DFT results

At the r2SCAN on r2SCAN+rVV10 geometries level, a surface N atom (bonded to 3 Ga, and to In of the adsorbate; level with the adsorbate-free surface's top heavy atom) beside intact adsorbed InMe3 on clean GaN(10-10) (at a coverage of 1.01/nm²) (remark: at best metastable, as a reacted form is lower) shows a ground-state Bader charge of N of -1.57 e and a Bader charge of N with the core hole (hole charge included) of -1.32 e. At the r2SCAN level, a Si-on-Al substitution complexed with an Y-on-Al substitution (SiAl–YAl) in wurtzite aluminum nitride (q = -1) shows a Bader charge of one N atom 1.5 Å from the defect center of -2.28 e, a Bader charge of one Al atom 2.4 Å from the defect center of 2.36 e, a 2-atom average QTAIM charge for the lower-valued of 2 kinds of N site 2.6 Å from the defect centre of -2.39 e, a mean Bader charge on the 2 N atoms in the higher-valued of 2 groups at 2.6 Å from the defect centre of -2.29 e, a Bader charge of one Al atom 2.7 Å from the defect center of 2.39 e and a Bader charge of one Al atom 2.8 Å from the defect center of 2.40 e. According to r2SCAN on r2SCAN+rVV10 geometries, an N atom (bonded to H and 2 C, and to Si of the surface) of intact adsorbed pyrrole on clean NiSi(010) slab (Miller indices referred to the Pnma cell with b shortest) (at a coverage of 0.89/nm²) (remark: the thin slab distorts; the surface is metastable, as it has a lower form) has a ground-state Bader charge of N of -1.29 e, a Bader charge of N with the core hole (hole charge included) of -1.23 e and a Bader electrons gained by the adsorbate upon core-hole creation (overestimates the charge transfer) of 0.58. According to r2SCAN, an N atom (bonded to 5 Ti at 2.06 to 2.15 Å; 3.1 Å from the defect's centre; in the electrode's outer plane) at N on O's site (2.0 Å into the amorphous ZrO2 from the electrode's outer plane) in a stack of amorphous ZrO2 sandwiched between TiN(001) electrodes with 5.2 additional O atoms/nm² (remark: one small model of the interface) has a ground-state Bader charge of N of -1.67 e. According to r2SCAN on r2SCAN+rVV10 geometries, an N atom (bonded to 2 C and Zr) of intact adsorbed Zr(NEtMe)4 on bare Mo(110) surface (at a coverage of 0.65/nm²) (remark: the hole is probably overscreened in this small cell; a charge-transfer final state, so the main line may lie higher) has a Bader charge of N with the core hole (hole charge included) of -1.20 e and a Bader electrons gained by the adsorbate upon core-hole creation (overestimates the charge transfer) of 0.71. According to r2SCAN on r2SCAN+rVV10 geometries, an N atom (bonded to 2 C and Hf) of intact adsorbed Hf(NMe2)4 on bare cubic TaN(100), distorted (coverage 0.65 per nm²) (remark: the thin slab distorts; the surface is metastable, as it has a lower form) has a ground-state Bader charge of N of -1.27 e. At the r2SCAN on r2SCAN+rVV10 geometries level, an N atom (in C6H17N2Si; bonded to 2 C and Si, and to Si of the surface; N-C 1.49 to 1.50 Å, N-Si 2.14 Å, N-surface Si 1.80 Å) of reacted SiMe2(NMe2)2 (split into C6H17N2Si (on N and Si) and H (on N)) on bare β-Si3N4(0001) (coverage 0.67 per nm²) (remark: the surface is metastable, as it has a lower form; other products may be lower) shows a ground-state Bader charge of N of -1.58 e, a Bader charge of N with the core hole (hole charge included) of -1.36 e and a Bader electrons gained by the adsorbate upon core-hole creation (overestimates the charge transfer) of 0.23. According to r2SCAN, Zr on Hf's site next to interstitial N in monoclinic HfO2 in P21/c (charge +3, atom: N with 3 O at 1.40 to 1.44 Å, 1 Zr at 2.36 Å and 2 Hf at 2.82 to 2.85 Å, part of the defect) has a ground-state Bader charge of N of 0.41 e. At the r2SCAN level, an added N atom (bonded to 1 Ta at 1.85 Å and 2 Hf at 2.14 to 2.19 Å; 2.1 Å into the amorphous HfO2 from the electrode's outer plane) at N on O's site (2.1 Å into the amorphous HfO2 from the electrode's outer plane) in a stack of amorphous HfO2 sandwiched between TaN(001) electrodes with 4.8 additional O atoms/nm² (remark: one small model of the interface; the stack has a lower, rebuilt form; includes a wider rearrangement of the stack) shows a ground-state Bader charge of N of -1.57 e and an electron gain on the core-hole atom in bands within about 1 eV of the Fermi level of 0.00. At the r2SCAN on r2SCAN+rVV10 geometries level, an N atom (in C8H24N4Zr; bonded to 2 C and Zr, and to Si of the surface; one of 2 alike) of reacted Zr(NMe2)4 (split into C4H12F2N2Zr (with F2 from the slab, with no bond to the surface) and 2 × C2H6N (on Si)) on F-terminated Si(100)-(2×1) (one F per dimer atom) (at a coverage of 0.85/nm²) (remark: other products may be lower) shows a ground-state Bader charge of N of -1.52 e, a Bader charge of N with the core hole (hole charge included) of -1.33 e, a Bader electrons gained by the adsorbate upon core-hole creation (overestimates the charge transfer) of 0.23 and a CLS_max − CLS_min for N 1s over like atoms (initial state) of 0.13 eV.